1. orthorhombic LiCaBi intermetallic (space group No. 62), (100) surface, 11.5 Å film: HSEsol (remark: doubtful: the cell's symmetry or starting geometry may have kept it from a lower structure) EA 2.85 eV
2. In4Sb2Te9 (space group C2/m): r2SCAN+D3(BJ) atomic volume 32.0 Å³/atom
3. tetragonal potassium sodium niobium selenide (K₂NaNbSe₄) (space group No. 121), (001) surface, 10.9 Å film: DFT-HSE06 calculated bandgap 2.25 eV
4. TiV5Sn2 (space group P-4m2), neutral Ti vacancy, 32-atom cell: DFT-HSE06 N(E) within ~0.4 eV of E_F 0.802 states/eV per atom